Calculated properties

With r2SCAN+rVV10, we obtain for C22H30Cl4N8Pd in P-1, triclinic a hydrogen 1s occupation number per atom of 0.7, a hydrogen 1s band centre (filled states only, valence band top at zero) of -5.97 eV, a chlorine 3p occupation number per atom of 5.5 and a chlorine 3p band centre (filled states only, valence band top at zero) of -1.89 eV.
With DFT-r2SCAN, we obtain for Ca2CoCuN in P4/mmm, tetragonal a cobalt 3d occupation number per atom of 7.7, an EF-referenced center of mass of the occupied Co 3d partial DOS of -2.35 eV, a copper 3d occupation number per atom of 9.9, an EF-referenced center of mass of the occupied Cu 3d partial DOS of -2.81 eV, a nitrogen 2p occupation number per atom of 4.5 and an EF-referenced center of mass of the occupied N 2p partial DOS of -4.54 eV.